Calculated properties

According to PBEsol on HSE06 geometries, chromium on the germanium site (Cr(Ge)) in tetragonal GeO2 (charge +1, spin 1/2, about D2h symmetry, nucleus: Ge with 6 O at 1.87 to 1.96 Å, 3.46 Å from the atom with the most spin, mean of 4 alike) (remark: the sign means little, as η is near 1) has a quadrupole coupling eQVzz/h of ⁷³Ge of -17.9 MHz.

According to PBEsol on HSE06 geometries, a germanium–germanium defect pair (Ge(Al)–Ge(Al)) in corundum (Al2O3) (charge +1, spin 1/2, about C3 symmetry, nucleus: Ge with 3 O at 1.89 Å, part of the defect and with the most spin) (remark: this charge is never the stable one) has a quadrupole coupling eQVzz/h of ⁷³Ge of -21.7 MHz and a net spin on the atom (in its Voronoi cell) of 0.377 electrons.